Calculated properties

Sn<sub>2</sub>MgO<sub>3</sub> (Cmcm) by r²SCAN → bulk modulus 33 GPa
Sc<sub>3</sub>Se<sub>3</sub>S (Cm) by r²SCAN → shear modulus 44 GPa, Young's modulus 107 GPa
LiNbO3-type TiMgO<sub>3</sub> by r²SCAN → density 3.93 g/cm³, energy above competing phases 21 meV/atom, cohesive energy 6.20 eV/atom; vs experimental value: TiMgO3 (hexagonal, R-3): density 3.85 g/cm³ (298 K)
CaLiAs (Pnma) by r²SCAN → lattice thermal conductivity in its best direction at 300 K by the Boltzmann equation in r2SCAN 6.21 W/(m K)
Ni<sub>7</sub>Fe<sub>2</sub> (P-31m) by r²SCAN → theoretical band gap 0.00 eV
Bi2CoFeO6 (R3) by r²SCAN → energy of formation -1.35 eV/atom
USrBa<sub>2</sub>O<sub>6</sub> (P2<sub>1</sub>/c) by HSE06, with r²SCAN's spin-orbit correction → theoretical band gap in the photodiode 3.83 eV
δ-InNi by r²SCAN, at 300 K with vibrations → volume at 300 K with vibrations by r2SCAN 15.36 Å³ per atom